DFT results

crystal	space group	case	method	mean EB(Pt 4f7/2) with the core hole included [eV]	maximum Pt 4f7/2 BE difference between sites [eV]
orthorhombic La3Pt2Cu	Cmcm	element: Pt	r²SCAN, with a core hole	71.88	0.00